crystal, case, method, fraction of the mode's kinetic energy localized on the defect's N atom, greater of the fractional contributions to the mode kinetic energy from the 2 Si neighbours 1.64 Å away from the N of the defect, lower of the kinetic energy distribution (KED) fractions for the 2 silicon atoms 1.64 Å from the defect's nitrogen, angle of the mode eigenvector to a ⟨111⟩ axis at the defect's nitrogen atom [degrees]
Si, "complex of substitutional Ge and an interstitial N atom (Ge_Si–Nᵢ), charge -1, C1 symmetry, local vibrational mode: the highest of 2, an asymmetric Si-N-Si stretch", r2SCAN, 0.80, 0.10, 0.10, 2